Sc2MnFeIr2Al2 [P-4m2] | DFT-HSE06 | net magnetization 0.4 μ_B/atom
UNI, 2D sheet | DFT-r2SCAN | net magnetization 0.7 μ_B/atom
schneiderhöhnite (Fe4As5O13) | HISS (remark: not the ground state) | net magnetization 0.9 μ_B/atom
thortveitite-type Co2P2O7, spins 120° spiral | DFT-PBEsol | net magnetization 0.0 μ_B/atom
Zn-Pr-Bi compound Zn3PrBi2 [P-3m1] | DFT-PBEsol | net magnetization 0.4 μ_B/atom
HoSCl [Pmmn], at 8 GPa | SOGGA | net magnetization 1.3 μ_B/atom
SnV2S5Te [P3m1] | rMS-RPBEl | net magnetization 0.2 μ_B/atom
Sr2V2O5 (strontium vanadium oxide) [Pmmm] | DFT-PBEsol | net magnetization 0.1 μ_B/atom
Ta-Co-Ga compound TaCo4Ga3 [I4/mmm] | DFT-PBEsol | net magnetization 0.3 μ_B/atom
NbCu7 [Fm-3m] | DFT-r2SCAN | net magnetization 0.2 μ_B/atom
Nb-Mn-Ir compound Nb2MnIr3 [Cmmm], spins parallel | DFT (LDA) | net magnetization 0.1 μ_B/atom
Pb3ZrTiRuO9 [Amm2], +2.4% biaxial strain in the (100) plane | TASK | net magnetization 0.1 μ_B/atom
Cr2P (chromium phosphide) [Pnma] | rev-vdW-DF2 | net magnetization 0.3 μ_B/atom
Co-Au-Cu-In compound Co2AuCu2In [P3m1] | DFT-PBEsol | net magnetization 0.4 μ_B/atom
Cr-Pt-Zn compound CrPt4Zn [P4/mmm] | PBEsol+SOC (remark: not the ground state) | net magnetization 0.1 μ_B/atom
CrNi6Sb (chromium nickel antimonide) [P4/mmm], -0.8% uniaxial strain along [110] | DFT-r2SCAN | net magnetization 0.4 μ_B/atom
FeCoSi (iron cobalt silicide) [Pnma] | DFT-r2SCAN | net magnetization 1.1 μ_B/atom
Fe-Co-Cu compound Fe3Co3Cu4 [P3m1] | DFT-r2SCAN | net magnetization 1.4 μ_B/atom
Sc2MnAgC (scandium manganese silver carbide) [P4/mmm] | DFT-r2SCAN | net magnetization 0.0 μ_B/atom
Fe-Pt-Cu compound Fe3Pt4Cu [P4/mmm] | PBEsol+SOC | net magnetization 1.2 μ_B/atom
MnCu4ZnInGa [P4/mmm] | PBEsol+SOC | net magnetization 0.4 μ_B/atom
MnGeO4 [C2/m] | DFT-HSE06 | net magnetization 0.5 μ_B/atom
Ag2MnGeS4 [I-4], spins up-up-down | DFT-HSE06 | net magnetization 0.2 μ_B/atom
beta-USi2 [P6/mmm], +2% biaxial strain in the (10-10) plane | MS-B86bl | net magnetization 0.6 μ_B/atom
NiFe3O6 (nickel iron oxide) [Cmmm], -4.5% uniaxial strain along [001], other dimensions held | DFT-HSE06 (remark: doubtful: the k-mesh, or the interpolation on it, may be too coarse) | net magnetization 0.5 μ_B/atom
CsVSe2 (cesium vanadium selenide) [C2/c], spins alternating (010) planes | DFT-HSE06 | net magnetization 0.0 μ_B/atom
YNi3B2 (yttrium nickel boride) [P6/mmm], on the lattice of YRh3B2 | DFT (LDA) | net magnetization 0.0 μ_B/atom
CrWN2 (chromium tungsten nitride) [R3m], spins 120° spiral | DFT-PBEsol | net magnetization 0.0 μ_B/atom
BaMoV2O8 [P-3m1] | DFT-PBEsol | net magnetization 0.1 μ_B/atom
Nb6Fe7 mu phase | DFT-PBEsol | net magnetization 0.5 μ_B/atom
Ru2CoSi (ruthenium cobalt silicide) [F-43m] | HSEsol | net magnetization 1.2 μ_B/atom
Fe-Ir-Mn-Ga compound FeIrMnGa [F-43m] | DFT-PBEsol | net magnetization 1.5 μ_B/atom